{"compound": "CdZn3SSe3", "space_group": "Cm", "method": "r²SCAN", "average Cd-site bond length (4 nearest neighbors) [Å]": 2.602}
{"compound": "SnCdCs2TeSe3", "space_group": "Cm, monoclinic", "method": "HSE", "average Cd-site bond length (4 nearest neighbors) [Å]": 2.767}
{"compound": "CdBe2Se3", "space_group": "Cc, monoclinic", "method": "HSE", "average Cd-site bond length (4 nearest neighbors) [Å]": 2.620}
{"compound": "Cd3Sr2BaO6", "space_group": "C2, monoclinic", "method": "HSE", "average Cd-site bond length (4 nearest neighbors) [Å]": 2.188}